## Ge(100)-(2×1), with one I on each dimer atom, etch step (*Ge)2(*GeI)GeI + HI(g) → (*Ge)2GeI2 + *GeHI (HI breaking the Ge-Ge dimer bond), 1.28 nm² cell
r²SCAN+rVV10 results
remark: not checked against measurements
E_ads of the reactant (negative if bound): -0.22 eV
reaction energy from separated reactants to product: 1.14 eV

## clean Si(001)-(2×1) surface, reaction SiH2Br2(g) → SiH2Br* + Br* (dissociative adsorption; the two halves go to the two atoms of one dimer) at whichever two nearby dimer atoms give the lowest path (bare Si and bare Si), 2.36 nm² cell
HSE06-D3(BJ)//r²SCAN+rVV10 results
remark: not checked against measurements
reactant adsorption energy (negative if bound): -0.86 eV

## α-cristobalite SiO2(101) at a single-silanol coverage of 4.9 groups/nm², etch step (*O)SiF2(CH3) + H2O(g) → *OH + SiF2(CH3)(OH)(g) (H2O breaking the last Si-O back bond), 1.63 nm² cell
HSE06-D3(BJ)//r²SCAN+rVV10 with a CCSD(T) cluster correction results
remark: not checked against measurements
E_ads of the reactant (negative if bound): -0.63 eV
ΔE (separated reactants → separated products): 0.44 eV
relative energy of the adsorbed product state (separated reactants = 0): -0.26 eV
desorption energy of the gas-phase product: 0.70 eV

## amorphous Si3N4 with 4.3 NH2 and 4.3 NH per nm², etch step (*N)SiF3 + HCl(g) → *NH + SiClF3(g) (HCl breaking the last Si-N back bond; once the site has reacted with 2 HF), at the Si that starts bonded to F at 1.57, F at 1.58, F at 1.59 and N at 1.68 Å, whose 1.68 Å bond breaks, 1.16 nm² cell
r²SCAN+rVV10 results
remark: not checked against measurements; a proton is already shared or passed in the adsorbed state; one patch of a glass that a learned potential made; one site of one small amorphous model; the reference surface relaxed to a lower form; the surface is metastable, as it has a lower form
E_ads of the reactant (negative if bound): -1.10 eV

## bare α-Al2O3(1-102), etch step CH2F2(g) → CH2F (on 1 Al and 1 O) + F (on 1 Al) (CH2F2 breaking its C-F bond), 1.22 nm² cell
r²SCAN+rVV10 results
remark: not checked against measurements
E_ads of the reactant (negative if bound): -0.99 eV
reaction energy from separated reactants to product: -2.04 eV